Calculated properties

tetragonal rutile O2Sn, point defect Li_i, charge +1, no free-carrier scattering, averaged over directions by HSE06 (partly with r2SCAN force constants) + T-matrix and Boltzmann transport (remark: the same calculation in r2SCAN missed its lab check on dopants that give free carriers; the defect's scattering is probably a little low) => lattice thermal conductivity at room temperature for a defect concentration of 1 × 10¹⁷ cm⁻³ 47.7 W/mK, κ_L at room temperature with 1 × 10¹⁸ defects/cm³ 47.6 W/mK, phononic thermal conductivity at room temperature with 1 × 10¹⁹ defects per cubic centimetre 46.8 W/mK, κ_ph (T = 300 K, N_def = 1 × 10²⁰ cm⁻³) 40.6 W/mK, lattice thermal conductivity (LTC) with 1 × 10^21 defects/cm^3 at room temperature 23.9 W/mK
cubic BAs in F-43m, interstitial Cl, charge +1, no free-carrier scattering, 1e20 defects/cm³ by PBEsol (partly with r2SCAN force constants) + T-matrix and Boltzmann transport (remark: the same calculation in r2SCAN missed its lab check on dopants that give free carriers; from a small supercell, whose images affect the defect strongly; rough, as an atom is too loosely held to be harmonic) => κ_ph at room temperature for a 20 nm phonon-boundary scattering length 17.5 W/mK, κ_ph at room temperature for a 100 nm phonon-boundary scattering length 44.1 W/mK, κ_ph at room temperature for a 1000 nm phonon-boundary scattering length 84.3 W/mK
4H-CSi, point defect Ru_Si, 4H polytype, hexagonal (h) Si site, charge +1, 1 unpaired electron, no free-carrier scattering, 1e20 defects/cm³, averaged over directions by PBEsol (partly with r2SCAN force constants) + T-matrix and Boltzmann transport (remark: the same calculation in r2SCAN missed its lab check on dopants that give free carriers; the defect's scattering is probably a little low; leaves out scattering by the defect's spin or reorientation; rough, as its electronic state depends on the k-points; the force constants are rough; sensitive to a small gap between the defect's levels) => lattice thermal conductivity at room temperature with defect scattering from force-constant changes only 281 W/mK
w-AlN, point defect Ti_Al, charge -1, 2 unpaired electrons, no free-carrier scattering, 1e20 defects/cm³, averaged over directions by PBEsol (partly with r2SCAN force constants) + T-matrix and Boltzmann transport (remark: the same calculation in r2SCAN missed its lab check on dopants that give free carriers; leaves out scattering by the defect's spin or reorientation) => lattice thermal conductivity at room temperature with defect scattering from the mass difference only 236 W/mK
zinc-blende GaAs in F-43m, Sn on As's site, charge +1, 2 unpaired electrons, no free-carrier scattering, 1e20 defects/cm³ by PBEsol (partly with r2SCAN force constants) + T-matrix and Boltzmann transport (remark: the same calculation in r2SCAN missed its lab check on dopants that give free carriers; leaves out scattering by the defect's spin or reorientation; rough, as its electronic state depends on the k-points) => lattice thermal conductivity at room temperature with defect scattering from the mass difference only 32.1 W/mK
monoclinic HfO2, point defect Se_O, threefold O site, neutral, Se relaxed off the site, 1e20 defects/cm³, averaged over directions by PBEsol (partly with r2SCAN force constants) + T-matrix and Boltzmann transport (remark: the same calculation in r2SCAN missed its lab check; the host's anharmonic force constants fit less well than usual) => lattice thermal conductivity at room temperature with defect scattering from the mass difference only 12.6 W/mK, lattice thermal conductivity at room temperature with defect scattering from force-constant changes only 10.7 W/mK
c-In2O3, point defect Cr_In, C2-symmetric In site, neutral, 3 unpaired electrons, 1e20 defects/cm³ by HSE06 (partly with r2SCAN force constants) + T-matrix and Boltzmann transport (remark: the same calculation in r2SCAN missed its lab check; leaves out scattering by the defect's spin or reorientation) => lattice thermal conductivity at room temperature with defect scattering from the mass difference only 12.5 W/mK, lattice thermal conductivity at room temperature with defect scattering from force-constant changes only 12.5 W/mK
BN in F-43m, interstitial Ti, neutral, 1e20 defects/cm³ by HSE06 (partly with r2SCAN force constants) + T-matrix and Boltzmann transport (remark: the same calculation in r2SCAN missed its lab check; from a small supercell, whose images affect the defect strongly) => κ_ph at room temperature for a 20 nm phonon-boundary scattering length 47.9 W/mK, κ_ph at room temperature for a 100 nm phonon-boundary scattering length 97.7 W/mK, κ_ph at room temperature for a 1000 nm phonon-boundary scattering length 162 W/mK
cubic AsIn in #216, vanadium-for-indium substitution, neutral, 2 unpaired electrons by r2SCAN + T-matrix and Boltzmann transport (remark: this method missed its lab check; leaves out scattering by the defect's spin or reorientation; the host's gap nearly or wholly closes in this functional) => lattice thermal conductivity at room temperature for a defect concentration of 1 × 10¹⁷ cm⁻³ 24.2 W/mK, κ_L at room temperature with 1 × 10¹⁸ defects/cm³ 24.1 W/mK, phononic thermal conductivity at room temperature with 1 × 10¹⁹ defects per cubic centimetre 23.2 W/mK, κ_ph (T = 300 K, N_def = 1 × 10²⁰ cm⁻³) 18.1 W/mK, lattice thermal conductivity (LTC) with 1 × 10^21 defects/cm^3 at room temperature 8.91 W/mK
GaInO4Zn in #160, point defect Pb_In, ordered model, charge +1, no free-carrier scattering, 1e20 defects/cm³, averaged over directions by HSE06 (partly with r2SCAN force constants) + T-matrix and Boltzmann transport (remark: the same calculation in r2SCAN missed its lab check on dopants that give free carriers; the real, disordered material conducts heat much less well) => lattice thermal conductivity at room temperature with defect scattering from the mass difference only 21.6 W/mK
wurtzite GaN in #186, point defect Fe_i, charge +3, 5 unpaired electrons, no free-carrier scattering, 1e20 defects/cm³ by PBEsol (partly with r2SCAN force constants) + T-matrix and Boltzmann transport (remark: the same calculation in r2SCAN missed its lab check on dopants that give free carriers; the defect's scattering is probably a little low; leaves out scattering by the defect's spin or reorientation) => κ_lat perpendicular to c at room temperature 98.8 W/mK, lattice contribution to the thermal conductivity in the c direction at room temperature 87.7 W/mK
zinc-blende TeZn, point defect Sn_Zn, neutral, Sn relaxed off the site, like an interstitial beside a vacancy, 1e20 defects/cm³ by PBEsol (partly with r2SCAN force constants) + T-matrix and Boltzmann transport (remark: the same calculation in r2SCAN missed its lab check) => κ_ph at room temperature for a 20 nm phonon-boundary scattering length 2.05 W/mK, κ_ph at room temperature for a 100 nm phonon-boundary scattering length 3.53 W/mK, κ_ph at room temperature for a 1000 nm phonon-boundary scattering length 5.90 W/mK
rock-salt MgO, point defect Bi_Mg, charge +3, no free-carrier scattering by PBEsol (partly with r2SCAN force constants) + T-matrix and Boltzmann transport (remark: the same calculation in r2SCAN missed its lab check on dopants that give free carriers; the defect's scattering is probably a little low) => lattice thermal conductivity at room temperature for a defect concentration of 1 × 10¹⁷ cm⁻³ 54.2 W/mK, κ_L at room temperature with 1 × 10¹⁸ defects/cm³ 53.7 W/mK, phononic thermal conductivity at room temperature with 1 × 10¹⁹ defects per cubic centimetre 49.5 W/mK, κ_ph (T = 300 K, N_def = 1 × 10²⁰ cm⁻³) 32.2 W/mK, lattice thermal conductivity (LTC) with 1 × 10^21 defects/cm^3 at room temperature 10.7 W/mK
β-N4Si3 in #176, point defect Rh_Si, charge +1, no free-carrier scattering, 1e20 defects/cm³ by r2SCAN + T-matrix and Boltzmann transport (remark: this method missed its lab check on dopants that give free carriers; the defect's scattering is probably a little low; may not be converged in the phonon mesh; this method makes the pure crystal's conductivity far too high) => κ_lat perpendicular to c at room temperature 49.8 W/mK, lattice contribution to the thermal conductivity in the c direction at room temperature 88.9 W/mK
zinc-blende GeSi, point defect Rh_Ge, ordered model, neutral, 1 unpaired electron by r2SCAN + T-matrix and Boltzmann transport (remark: this method missed its lab check; leaves out scattering by the defect's spin or reorientation; rough, as its electronic state depends on the k-points; the real, disordered material conducts heat much less well) => lattice thermal conductivity at room temperature for a defect concentration of 1 × 10¹⁷ cm⁻³ 125 W/mK, κ_L at room temperature with 1 × 10¹⁸ defects/cm³ 110 W/mK, phononic thermal conductivity at room temperature with 1 × 10¹⁹ defects per cubic centimetre 75.2 W/mK, κ_ph (T = 300 K, N_def = 1 × 10²⁰ cm⁻³) 31.4 W/mK, lattice thermal conductivity (LTC) with 1 × 10^21 defects/cm^3 at room temperature 9.04 W/mK
wurtzite OZn, point defect Ag_Zn, charge -1, no free-carrier scattering, 1e20 defects/cm³ by HSE06 (partly with r2SCAN force constants) + T-matrix and Boltzmann transport (remark: the same calculation in r2SCAN missed its lab check on dopants that give free carriers; the defect's scattering is probably a little low) => κ_lat perpendicular to c at room temperature 30.1 W/mK, lattice contribution to the thermal conductivity in the c direction at room temperature 31.5 W/mK
diamond (C), point defect Mg_i, charge -2, no free-carrier scattering, 1e20 defects/cm³ by HSE06 (partly with r2SCAN force constants) + T-matrix and Boltzmann transport (remark: the same calculation in r2SCAN missed its lab check on dopants that give free carriers; from a small supercell, whose images affect the defect strongly) => κ_L (300 K, massless defect, IFC perturbation only) 584 W/mK
alpha-Al2O3 in #167, point defect N_i, charge +3, no free-carrier scattering, averaged over directions by r2SCAN + T-matrix and Boltzmann transport (remark: this method missed its lab check on dopants that give free carriers; the defect's scattering is probably a little low) => lattice thermal conductivity at room temperature for a defect concentration of 1 × 10¹⁷ cm⁻³ 39.5 W/mK, κ_L at room temperature with 1 × 10¹⁸ defects/cm³ 39.3 W/mK, phononic thermal conductivity at room temperature with 1 × 10¹⁹ defects per cubic centimetre 37.6 W/mK, κ_ph (T = 300 K, N_def = 1 × 10²⁰ cm⁻³) 28.4 W/mK, lattice thermal conductivity (LTC) with 1 × 10^21 defects/cm^3 at room temperature 14.5 W/mK
zinc-blende BP in F-43m, interstitial N, charge -1, no free-carrier scattering, 1e20 defects/cm³ by PBEsol (partly with r2SCAN force constants) + T-matrix and Boltzmann transport (remark: the same calculation in r2SCAN missed its lab check on dopants that give free carriers; may not be converged in the phonon mesh; from a small supercell, whose images affect the defect strongly; rough, as an atom is too loosely held to be harmonic) => κ_L (300 K, massless defect, IFC perturbation only) 243 W/mK
zinc-blende ZnSe in F-43m, vacancy on Zn's site, charge -2, no free-carrier scattering, 1e20 defects/cm³ by PBEsol (partly with r2SCAN force constants) + T-matrix and Boltzmann transport (remark: the same calculation in r2SCAN missed its lab check on dopants that give free carriers; the defect's scattering is probably a little low; a lower structure may have been missed; this charge state may not be the stable one) => κ_ph at room temperature for a 20 nm phonon-boundary scattering length 2.91 W/mK, κ_ph at room temperature for a 100 nm phonon-boundary scattering length 4.98 W/mK, κ_ph at room temperature for a 1000 nm phonon-boundary scattering length 8.05 W/mK
zinc-blende GaP in #216, point defect Cl_P, neutral, Cl relaxed off the site by PBEsol (partly with r2SCAN force constants) + T-matrix and Boltzmann transport (remark: the same calculation in r2SCAN missed its lab check; rough, as an atom is too loosely held to be harmonic) => lattice thermal conductivity at room temperature for a defect concentration of 1 × 10¹⁷ cm⁻³ 94.9 W/mK, κ_L at room temperature with 1 × 10¹⁸ defects/cm³ 82.9 W/mK, phononic thermal conductivity at room temperature with 1 × 10¹⁹ defects per cubic centimetre 52.7 W/mK, κ_ph (T = 300 K, N_def = 1 × 10²⁰ cm⁻³) 22.8 W/mK
zinc-blende AlP, point defect Zn_i, charge +2, no free-carrier scattering, 1e20 defects/cm³ by PBEsol (partly with r2SCAN force constants) + T-matrix and Boltzmann transport (remark: the same calculation in r2SCAN missed its lab check on dopants that give free carriers; the defect's scattering is probably a little low) => κ_L (300 K, massless defect, IFC perturbation only) 61.0 W/mK
β-Ga2O3 in C2/m, K on Ga's site, octahedral Ga site, charge -2, no free-carrier scattering, 1e20 defects/cm³, averaged over directions by r2SCAN + T-matrix and Boltzmann transport (remark: this method missed its lab check on dopants that give free carriers) => lattice thermal conductivity at room temperature with defect scattering from the mass difference only 18.4 W/mK